First-principles data

1. NiMn2N2 (I4/mmm): r2SCAN net moment 0.0 μB/atom
2. GaAgLa6 (I4/mmm): r2SCAN net moment 0.0 μB/atom
3. CrRu6Ga5 (Cmmm): r2SCAN net moment 0.1 μB/atom
4. Cu12Ni5Sr2 (R-3m): r2SCAN net moment 0.1 μB/atom
5. CoCu2Br5 (Cm): r2SCAN+U+rVV10 net moment 0.2 μB/atom
6. Tc2MnRbO8 (P-3): r2SCAN net moment 0.3 μB/atom
7. Yb5Si4 (Pnma): r2SCAN net moment 0.2 μB/atom
8. AlTiZrHf (I-4m2): r2SCAN net moment 0.0 μB/atom